DFT results

DFT-PBEsol gives SrPtAgGe2 in I-4m2 a lowest optical phonon frequency at Γ (imaginary shown as negative) of 29.76 1/cm. rigid-ion Morse (force field) gives tetragonal SrTiO3 in No. 140 (+2.4% [110]/[001] shear strain) (remark: doubtful: the result may have an error that comes from the set-up or the analysis) a lowest optical phonon frequency at Γ (imaginary shown as negative) of 160.6 1/cm. hybrid DFT (HSE06) gives Ni2PdS4 in No. 65 (under an applied pressure of 12 GPa) a lowest optical phonon frequency at Γ (imaginary shown as negative) of -70.03 1/cm. vdW-DF-C09 predicts that MgPt5As in No. 123 has a lowest optical phonon frequency at Γ (imaginary shown as negative) of 70.80 1/cm.